Computed values

compound  space group  case  method  result
rock-salt PuSb(001) slab  -  12.3 Å slab  WC  net moment 2.52 μB per atom
Zr2CoNiGe2  Pmc21  -  r²SCAN  lattice constant a 3.880 Å; lattice constant b 7.275 Å; lattice constant c 6.564 Å; density 7.982 g/cm³; mean distance to the nearest neighbour 2.514 Å; mean distance from Zr to its 16 nearest neighbours 3.047 Å
In4PAs2Sb  P-42m, no. 111  neutral As_Sb defect, supercell size: 32 atoms  HSE06  computed widest gap near the Fermi level 0.287 eV; computed gap between filled and empty levels 0.287 eV
PbGe4O9  P-6c2, no. 188  -  PBEsol  computed band gap 3.36 eV